Crystal & System & Theory & Remark & Result \\
\hline
hydroxyl-terminated wurtzite ZnO(0001) with bridging OH at a surface density of 5.6 nm⁻² & surface O atom (bonded to 2 H and Zn; donating an H bond to F, donating an H bond to O; 0.5 Å above the adsorbate-free surface's top heavy atom) beside intact adsorbed MoF6, θ = 0.92 nm⁻² & r2SCAN ΔSCF on r2SCAN+rVV10 geometries & its lab check passed, but had no case like this; the slab has an unscreened polarization field; partly dissociated, with a bond stretched by over 18%; a bond of the surface opens & core-hole screening contribution to the O 1s BE shift relative to the substrate signal 1.88 eV \\
hafnon (HfSiO$_4$) & complex formed by the oxygen vacancy and silicon-site phosphorus, charge 0, spin 1/2, about Cs symmetry, nucleus: O with 1 P at 1.61 Å and 2 Hf at 2.25 to 2.31 Å, 2.25 Å from the atom with the most spin & r2SCAN on HSE06 geometries & this charge is never the stable one & quadrupolar coupling constant χ of oxygen-17 -4.90 MHz; spin-up minus spin-down electron count in the atom's Voronoi cell 0.004 electrons \\